DFT results

RuPtP [F-43m] by PET-OMat-S (machine-learned potential) → formation energy per atom -0.49 eV per atom
ScFeSb [No. 186], spin polarization neglected by DFT (LDA) → calculated energy band gap 0.00 eV
Nb5Cd [No. 65] by DFT-r2SCAN → ρ_calc 8.735 g/cc, mean distance to the closest neighbouring atom 2.808 Å, a-axis length 4.701 Å, unit cell dimension b 13.62 Å, c-axis length 3.425 Å, ⟨d⟩ from the Cd site to its 14 NNs 3.086 Å
WAu5 [No. 189], under biaxial strain of -1.2% in the (0001) plane by DFT-r2SCAN → atomic volume 16.9 Å³/atom
IrCu4Ag4 [No. 139] by optB88-vdW (remark: doubtful: it includes the strain energy of another functional's geometry) → formation energy per atom 0.20 eV per atom
HfZrTa4Mo2C6 [Pm], +1.5% biaxial strain in the (010) plane, other dimensions held by HSE12s → density of electronic states g(E) within roughly 0.4 eV on either side of the Fermi level 0.193 states/eV per atom
Mo2IrCo5 [No. 38] by DFT-r2SCAN → net magnetic moment μ 0.48 Bohr magnetons per atom
IrSn [No. 221] by optB88-vdW → density of electronic states g(E) within roughly 0.2 eV on either side of the Fermi level 1.078 states/eV per atom, ⟨v_F⟩ 3.905 10⁵ m/s
HgCd3S3Te [No. 156] by DFT-r2SCAN → formation energy per atom -0.55 eV per atom
GeSiO4 [I41md], +1.5% biaxial strain in the (001) plane by BEEF-vdW → elastic strain energy 3.842 meV per atom, average in-plane stress (tensile positive) 4.887 GPa
V3Co2Pt [No. 123], at the lattice parameters of V3Rh2Pt by MACE-MPA-0 (machine-learned potential) → G_Hill 68.15 GPa, Young's modulus E in the Hill approximation 175.4 GPa, elastic stiffness coefficient c11 256.0 GPa, elastic stiffness coefficient c12 50.12 GPa, elastic stiffness coefficient c13 92.39 GPa, elastic stiffness coefficient c33 259.3 GPa
MoIrCuAl5 [No. 156] by DFT-PBEsol → density of electronic states g(E) within roughly 0.2 eV on either side of the Fermi level 0.571 states/eV per atom
Ge3Si3C4 [Imm2], +0.75% shear strain between [010] and [100] by DFT-r2SCAN → reflectivity R(λ = 589 nm) 18.64 %, optical constant n at 589 nm 2.457, optical extinction coefficient at a wavelength of 589 nm 0.360, optical constant n at 193 nm 2.893, optical extinction coefficient at a wavelength of 193 nm 2.650
CClN [No. 44] by r²SCAN+D3(BJ) → ρ_calc 1.581 g/cc, mean distance to the closest neighbouring atom 1.310 Å, c-axis length 5.628 Å, first-shell ⟨d⟩ at the Cl site 1.613 Å
InBiS2 [No. 166] by WC → atomic volume 25.8 Å³/atom
MnZnS2 [No. 156], spin polarization neglected by DFT-r2SCAN → a-axis length 3.658 Å, c-axis length 6.036 Å, ρ_calc 4.379 g/cc, mean distance to the closest neighbouring atom 2.224 Å